| formula | space group | method | net magnetization [μB per atom] |
|---|---|---|---|
| CaMnCl6 | R-3 | SCAN | 0.4 |